First-principles data

Calculations on vanadium disilicide [P6222] (stoichiometric crystal) with PBEsol + transition-state theory with r²SCAN vibrations (remark: the same calculation in r2SCAN missed its lab check on diffusion in compounds; leaves out a mechanism that could be faster; a lower path may exist) yield an activation energy for net-transport (non-tracer) diffusion of V along the c axis at 300 °C of 6.91 eV, a base-10 logarithm of the net-transport diffusion coefficient of vanadium along [001], as distinct from its tracer value, in cm²/s at 100 °C of -91.4, a base-10 logarithm of the net-transport diffusion coefficient of vanadium along [001], as distinct from its tracer value, in cm²/s at 300 °C of -58.8 and a base-10 logarithm of the net-transport diffusion coefficient of vanadium along [001], as distinct from its tracer value, in cm²/s at 400 °C of -49.8.